First-principles data

Q: What does DFT-r2SCAN give for LaLu₅ScAlO₁₂ [Cm] (remark: doubtful: the cell and its end members may not have kept one structure)?
A: The mixing enthalpy with respect to Cm LaLu₅Al₂O₁₂ and Cm LaLu₅Sc₂O₁₂ is 26.86 meV/atom.